Computed values

[r2SCAN] HF-treated Si(111) (starting termination of one H per top Si, uptake of 2.6 HF per nm²), recoil ejection of H from the surface, kick along the outward normal to the H atom, which has 1 H-Si bond to the surface and lies 1.44 Å below the highest atom, 1.15 nm² cell at 0 K (remark: this method missed its lab check on differences between elements' cohesive energies): rigid dissociation energy for loss of neutral H (no atoms relaxed) = 3.63 eV